Simulation summary

2H-MoS2 (space group P63/mmc), interstitial H, with the pure elements as reservoirs by HSE06 (remark: not checked against measurements) => formation energy with Fermi level in mid gap 1.37 eV, most stable charge with Fermi level in mid gap 1 e, formation energy with Fermi level at valence band top (charge +1) 0.64 eV, formation energy with Fermi level at valence band top (charge 0) 1.60 eV, formation energy with Fermi level at valence band top (charge -1) 2.78 eV
Al7BN8 (space group #8), Zn interstitial, ordered compound, μ_i set to the pure elements by HSE06 (remark: a lower state may be missing; not checked against measurements) => formation energy with Fermi level in mid gap 3.43 eV, most stable charge with Fermi level in mid gap 2 e, formation energy with Fermi level at valence band top (charge +2) -1.63 eV, formation energy with Fermi level at valence band top (charge 0) 4.64 eV
t-HfO2, Hf-site Na, using elemental reference phases for the atomic chemical potentials by rev-vdW-DF2 with HSE06 band edges (remark: not checked against measurements) => formation energy with Fermi level in mid gap 5.48 eV, most stable charge with Fermi level in mid gap -3 e
α-Ga2O3 (space group R-3c), Pt on Ga's site, with the pure elements as reservoirs by rev-vdW-DF2 with HSE06 band edges (remark: not checked against measurements) => formation energy with Fermi level in mid gap 3.77 eV, most stable charge with Fermi level in mid gap 1 e
YAG (Al5O12Y3), C interstitial, using elemental reference phases for the atomic chemical potentials by HSE06 (remark: a lower state may be missing; not checked against measurements) => formation energy with Fermi level in mid gap 5.98 eV, most stable charge with Fermi level in mid gap 2 e, formation energy with Fermi level at valence band top (charge +4) -5.99 eV, formation energy with Fermi level at valence band top (charge +2) -0.31 eV, formation energy with Fermi level at valence band top (charge +1) 3.23 eV, formation energy with Fermi level at valence band top (charge 0) 7.26 eV
monoclinic O2Zr (space group #14), Zr-site Nb, using elemental reference phases for the atomic chemical potentials by HSE06 (remark: a hybrid suits this metal reservoir poorly; not checked against measurements) => formation energy with Fermi level in mid gap 2.00 eV, most stable charge with Fermi level in mid gap 1 e, formation energy with Fermi level at valence band top (charge +1) -0.63 eV, formation energy with Fermi level at valence band top (charge 0) 3.22 eV, formation energy with Fermi level at valence band top (charge -1) 7.70 eV
cubic O3Y2 (space group #206), Y-site Al, Wyckoff 8a site with 6 O neighbours, mean distance 2.28 Å, chemical potentials set to the elemental phases by r²SCAN with HSE06 band edges (remark: not checked against measurements) => formation energy with Fermi level in mid gap 3.17 eV, most stable charge with Fermi level in mid gap 0.00 e
ZnInGaO4 (space group R3m), Rh on Zn's site, with the pure elements as reservoirs by HSE06 (remark: a hybrid suits this metal reservoir poorly; not checked against measurements) => formation energy with Fermi level in mid gap 2.22 eV, most stable charge with Fermi level in mid gap 1 e, formation energy with Fermi level at valence band top (charge +3) -1.15 eV, formation energy with Fermi level at valence band top (charge +2) -0.48 eV, formation energy with Fermi level at valence band top (charge +1) 0.70 eV, formation energy with Fermi level at valence band top (charge 0) 3.56 eV
ZrSiO4 (space group I41/amd), Sb on Zr's site, with the pure elements as reservoirs by r²SCAN with HSE06 band edges (remark: not checked against measurements) => formation energy with Fermi level in mid gap 8.88 eV, most stable charge with Fermi level in mid gap -1 e
c-BP, B-site La, using elemental reference phases for the atomic chemical potentials by r²SCAN with HSE06 band edges (remark: not converged with the cell's size; not checked against measurements) => formation energy with Fermi level in mid gap 6.86 eV, most stable charge with Fermi level in mid gap 0.00 e
rhombohedral Sb2Te3, Sb-site In, using elemental reference phases for the atomic chemical potentials by r²SCAN+rVV10 with HSE06 band edges (remark: an unsure finite-size correction; not checked against measurements) => formation energy with Fermi level in mid gap -0.61 eV, most stable charge with Fermi level in mid gap 0.00 e
wurtzite InN (space group P63mc), F on N's site, with the pure elements as reservoirs by rev-vdW-DF2 with HSE06 band edges (remark: an unsure finite-size correction; not checked against measurements) => formation energy with Fermi level in mid gap -4.45 eV, most stable charge with Fermi level in mid gap 2 e
zinc-blende GeSi (space group F-43m), interstitial Ag, with the pure elements as reservoirs by rev-vdW-DF2 with HSE06 band edges (remark: a lower state may be missing; not checked against measurements) => formation energy with Fermi level in mid gap 2.42 eV, most stable charge with Fermi level in mid gap 1 e
HfZrO4 (space group P-1), Er on Hf's site, an ordered alloy, with the pure elements as reservoirs by rev-vdW-DF2 with HSE06 band edges (remark: the guest's 4f shell is frozen; not checked against measurements) => formation energy with Fermi level in mid gap 0.94 eV, most stable charge with Fermi level in mid gap -1 e
zinc-blende AsIn, As-site Sb, using elemental reference phases for the atomic chemical potentials by HSE06 (remark: not checked against measurements) => formation energy with Fermi level in mid gap 0.47 eV, most stable charge with Fermi level in mid gap 0.00 e, formation energy with Fermi level at valence band top (charge 0) 0.47 eV
anatase TiO2 (space group I41/amd), P on Ti's site, with the pure elements as reservoirs by r²SCAN with HSE06 band edges (remark: not checked against measurements) => formation energy with Fermi level in mid gap 3.68 eV, most stable charge with Fermi level in mid gap 1 e